## intermetallic ScAg6Zn8 in R-3
r2SCAN results
volume: 16.6 Å^3/atom

## La3Cu9Ga2 in Immm
r2SCAN results
avg. Bader vol. (La): 21.1 Å3
avg. Bader vol. (Cu): 16.2 Å3
avg. Bader vol. (Ga): 16.7 Å3

## intermetallic ScMg5Rh6 in Cmmm
r2SCAN results
closest Mg–Rh contact distance: 2.67 angstrom
closest Sc–Rh contact distance: 2.69 angstrom

## hafnium iridium silicide (Hf3Ir6Si5) in Pmmn
r2SCAN results
Bader partial charge averaged over Hf sites: 1.86 e
Bader partial charge averaged over Ir sites: -1.61 e
Bader partial charge averaged over Si sites: 0.82 e

## Zn2SnGeAs4 in I-4
r2SCAN results
m* of holes parallel to the (001) plane: 0.38 m_0
m_h* along c: 0.37 m_0

## rubidium mercury gallium fluoride (RbHg2GaF8) in P-1
r2SCAN results
effective hole mass along a direction 2 degrees from the crystallographic b axis: 1.2 m_0
hole effective mass m_h* at 19° from the (001) normal: 23 m_0

## intermetallic Hf5Zn4In in P4/mmm
r2SCAN results
remark: metallic, and in good metals electrons carry most of the heat
B/G: 2.71
longitudinal speed of sound: 3.95 km s⁻¹
speed of sound (transverse waves): 1.96 km s⁻¹
average speed of sound: 2.20 km s⁻¹
Debye temperature: 249 K
κ_min: 0.63 W/(m K)

## intermetallic BaAu2Ga5 in C2/m
r2SCAN results
volume: 20.9 Å^3/atom

## Rb2IClF6 in P1
r2SCAN shifted to the HSE06 gap results
photon energy hν at the 1 per micron onset of direct absorption: 4.70 eV
calculated absorption onset energy minus bandgap: 0.02 eV
photon energy hν at the 10 per micron onset of direct absorption: 4.74 eV
α_dir(589 nm): 0.00 per μm
ideal solar conversion efficiency of a 0.5 micron thick PV cell without phonon-assisted absorption: 0.0 %

## intermetallic MnCuAuGa in F-43m
r2SCAN results
number of electrons in occupied 3d states per Mn atom: 5.6
barycentre of the filled part of the Mn 3d band referenced to the Fermi energy: -3.30 eV
number of electrons in occupied 3d states per Cu atom: 9.8
barycentre of the filled part of the Cu 3d band referenced to the Fermi energy: -3.25 eV
number of electrons in occupied 5d states per Au atom: 9.6
barycentre of the filled part of the Au 5d band referenced to the Fermi energy: -5.72 eV

## potassium lithium platinum chloride (KLiPtCl6) in P312
r2SCAN+rVV10 results
energy above the convex hull: 60 meV per atom
crystal binding energy relative to isolated atoms: 3.22 eV atom⁻¹
density ρ: 3.23 g/cc
E_form (SOC): -1.390 eV atom⁻¹

## Tl2CS3 in C2/c
r2SCAN+rVV10 results
pressure derivative of the band gap: -245 meV/GPa
calculated change in band gap per unit volumetric strain: 4.53 eV
calculated direct-gap volume deformation potential a_V: 1.87 eV
inverse volume compressibility: 18.5 GPa

## intermetallic Ca12Ag6In in Im-3
r2SCAN results
ε_2^inter(0.5 eV): 109
ε_2^inter(0.75 eV): 58
ε_2^inter(1 eV): 25
ε_2^inter(1.25 eV): 15
ε_2^inter(1.5 eV): 16
ε_2^inter(2 eV): 10

## Li2BaCaP2 in P-3m1
HSE06 results
calculated energy gap: 1.37 eV

## C24H34N2O10 in P-1
r2SCAN+rVV10 results
number of electrons in occupied 2p states per C atom: 2.7
occupied C 2p band centre relative to the VBM: -5.12 eV
number of electrons in occupied 1s states per H atom: 0.6
occupied H 1s band centre relative to the VBM: -5.50 eV
number of electrons in occupied 2p states per O atom: 4.7
occupied O 2p band centre relative to the VBM: -3.66 eV

## lutetium copper oxide (Lu3CuO6) in P-1
r2SCAN results
Bader partial charge averaged over Lu sites: 2.20 e
Bader partial charge averaged over Cu sites: 1.26 e
Bader partial charge averaged over O sites: -1.31 e

## radium indium oxide (Ra3In4O9) in R-3m
r2SCAN results
effective mass of electrons in the (001) plane: 0.23 m_0
m_e*[001]: 0.21 m_0

## protactinium tantalum vanadium oxide (PaTaVO6) in P-31c
r2SCAN+U results
energy above the convex hull: 160 meV per atom
density ρ: 8.03 g/cc
E_form (SOC): -3.162 eV atom⁻¹

## intermetallic Zr12AgAl3 in P4/mmm
r2SCAN results
C11: 149 GPa
C12: 77.5 GPa
C13: 78.7 GPa
C33: 147 GPa
C44: 60.0 GPa
C66: 61.9 GPa

## MgAu3Zn4 in Immm
r2SCAN results
remark: metallic, and in good metals electrons carry most of the heat
B/G: 4.63
longitudinal speed of sound: 3.44 km s⁻¹
speed of sound (transverse waves): 1.41 km s⁻¹
average speed of sound: 1.59 km s⁻¹
Debye temperature: 189 K
κ_min: 0.55 W/(m K)

## lanthanum zinc antimonide (LaZn2Sb2) in P-3m1
r2SCAN+rVV10 results
average interband contribution to Im(ε) in the 800–2500 nm range: 15

## C10H13NO5Rh in P-1
r2SCAN+rVV10 results
ΔE_f: -0.41 eV atom⁻¹

## TaHTe2 in R3m
r2SCAN+rVV10 results
m* of holes parallel to the (001) plane: 1.0 m_0
m_h* along c: 11 m_0

## intermetallic TiIrGa2 in Cmcm, 193Ir Mössbauer effect
r2SCAN results
Ir isomer shift relative to Ir metal: 0.49 mm/s